Simulation summary

HSE06 predicts that a complex of interstitial Fe and substitutional Zn in Si-I (charge 0, spin 2, about Cs symmetry, nucleus: Si with 3 Si at 2.35 to 2.39 Å, 1 Zn at 2.47 Å and 1 Fe at 2.56 Å, 2.56 Å from the atom with the most spin, mean of 2 alike) (remark: the isotropic part lacks core polarization) has an eigenvalue of A(²⁹Si) closest to zero of -11.5 MHz, a ²⁹Si hyperfine parameter A_2 (principal values ordered by magnitude) of -12.0 MHz and a largest-magnitude principal component of A(²⁹Si) of -23.4 MHz.